DFT-r2SCAN gives a boron interstitial defect in monoclinic HfO₂ (net magnetization 1 μB (q = +2), 0 μB (q = +1), metastable geometry for q = +1) (remark: one charge is never the lowest (negative U); such energies were too low in their lab check) a vertical photoluminescence energy for electron capture at charge +2 of 0.35 eV and a vertical defect-to-conduction-band transition energy, initial charge +1 of 3.12 eV.
DFT-HSE06 gives nickel at a substitutional site in c-Si (μ_tot(q = +1) = 1 μB, μ_tot(q = 0) = 0 μB) (remark: the spin is unsure; such energies were too low in their lab check) a vertical photoluminescence energy for electron capture at charge +1 of 0.87 eV and an optical ionization energy (vertical) for hole detrapping from charge +1 of 0.27 eV.
DD-r2SCAN gives a substitutional chromium impurity at the silicon site in 4H-SiC (quasi-cubic Si site, spin moment 2 μB in charge state 0 and 3 μB in charge state -1) (remark: such values missed their lab check) a vertical photoluminescence energy for electron capture at charge 0 of 0.59 eV, a vertical defect-to-conduction-band transition energy, initial charge -1 of 1.41 eV, an Eem^vert (h⁺ capture, initial q = -1) of 2.09 eV and an optical ionization energy (vertical) for hole detrapping from charge 0 of 2.91 eV.
HISS predicts that a substitutional palladium impurity at the silicon site in beta-Si₃N₄ (μ_tot(q = +1) = 1 μB, μ_tot(q = 0) = 2 μB) (remark: the spin is unsure; such values missed their lab check) has a vertical photoluminescence energy for electron capture at charge +1 of 5.48 eV and an optical ionization energy (vertical) for hole detrapping from charge +1 of 1.14 eV.
DFT-r2SCAN predicts that a substitutional mercury impurity at the gallium site in InGaZnO₄ in P2/m (cation-ordered structure, total magnetic moment 0 μB for q = +1 and 1 μB for q = 0) (remark: a lower electronic state was found; one charge would lose its carrier to a band; such energies were too low in their lab check) has a vertical photoluminescence energy for electron capture at charge +1 of 1.46 eV and an optical ionization energy (vertical) for hole detrapping from charge +1 of 0.33 eV.
DFT-HSE06 gives a substitutional chromium impurity at the gallium site in monoclinic Ga₂O₃ (at the Ga site with 6 O neighbors (average distance 2.00 Å), spin moment 2 μB in the +1 charge state and 3 μB in the 0 charge state) (remark: such energies were too low in their lab check) a vertical photoluminescence energy for electron capture at charge +1 of 2.03 eV and a vertical defect-to-conduction-band transition energy, initial charge 0 of 3.91 eV.
DFT-HSE06 gives a substitutional silicon impurity at the zirconium site in baddeleyite (ZrO₂) (net magnetization 1 μB (q = +1), 0 μB (q = 0), metastable geometry for q = +1) (remark: such energies were too low in their lab check) a vertical photoluminescence energy for electron capture at charge +1 of 3.00 eV.
HISS gives a substitutional calcium impurity at the gallium site adjacent to a hydrogen interstitial defect in wurtzite GaN in P6₃mc (μ_tot(q = +1) = 1 μB, μ_tot(q = 0) = 0 μB) (remark: such values missed their lab check) a vertical photoluminescence energy for electron capture at charge +1 of 2.89 eV and an optical ionization energy (vertical) for hole detrapping from charge +1 of 1.17 eV.
DD-r2SCAN gives Bi on In's site in bixbyite In2O3 in Ia-3 (on the In site with 6 O neighbours at a mean 2.19 Å, net spin 1 μB at charge +1 and 0 μB at charge 0) (remark: such values missed their lab check) a vertical photoluminescence energy for electron capture at charge +1 of 0.50 eV and a vertical defect-to-conduction-band transition energy, initial charge 0 of 2.13 eV.
HISS gives a substitutional mercury impurity at the silicon site in α-quartz SiO₂ (net magnetization 1 μB (q = -1), 0 μB (q = -2), metastable geometry for q = -1) (remark: such values missed their lab check) a vertical photoluminescence energy for electron capture at charge -1 of 3.54 eV, a vertical defect-to-conduction-band transition energy, initial charge -2 of 5.85 eV, an Eem^vert (h⁺ capture, initial q = -2) of 3.12 eV and an optical ionization energy (vertical) for hole detrapping from charge -1 of 5.44 eV.
DFT-r2SCAN gives a vacancy of O in HfZrO4 in Pc (on the O site with 2 Hf + 2 Zr neighbours at a mean 2.19 Å, net spin 0 μB at charge 0 and 1 μB at charge -1, in a metastable form at charge 0) (remark: the host also self-traps holes; such energies were too low in their lab check) an Eem^vert (h⁺ capture, initial q = -1) of 3.45 eV.
HISS gives a substitutional sulfur impurity at the oxygen site in sapphire (Al₂O₃) (μ_tot(q = +5) = 1 μB, μ_tot(q = +4) = 0 μB) (remark: it has rearranged away from the named sites; an unsure charge correction; such values missed their lab check) a vertical photoluminescence energy for electron capture at charge +5 of 6.28 eV and an optical ionization energy (vertical) for hole detrapping from charge +5 of 3.16 eV.
HISS gives a substitutional silicon impurity at the nitrogen site in w-AlN (μ_tot(q = 0) = 1 μB, μ_tot(q = -1) = 0 μB) (remark: such values missed their lab check) a vertical photoluminescence energy for electron capture at charge 0 of 2.45 eV, a vertical defect-to-conduction-band transition energy, initial charge -1 of 3.94 eV, an Eem^vert (h⁺ capture, initial q = -1) of 2.68 eV and an optical ionization energy (vertical) for hole detrapping from charge 0 of 4.17 eV.
DFT-HSE06 gives a substitutional iridium impurity at the indium site in zinc-blende InP (μ_tot(q = +1) = 1 μB, μ_tot(q = 0) = 2 μB) (remark: the spin is unsure; such energies were too low in their lab check) a vertical photoluminescence energy for electron capture at charge +1 of 0.47 eV, a vertical defect-to-conduction-band transition energy, initial charge 0 of 0.83 eV, an Eem^vert (h⁺ capture, initial q = 0) of 0.52 eV and an optical ionization energy (vertical) for hole detrapping from charge +1 of 0.88 eV.
DD-r2SCAN gives an oxygen vacancy in zircon-type HfSiO₄ (μ_tot(q = -1) = 1 μB, μ_tot(q = -2) = 0 μB) (remark: one charge is never the lowest (negative U); the spin is unsure; a lower electronic state was found; such values missed their lab check) a vertical photoluminescence energy for electron capture at charge -1 of 0.33 eV, a vertical defect-to-conduction-band transition energy, initial charge -2 of 2.49 eV, an Eem^vert (h⁺ capture, initial q = -2) of 6.10 eV and an optical ionization energy (vertical) for hole detrapping from charge -1 of 8.25 eV.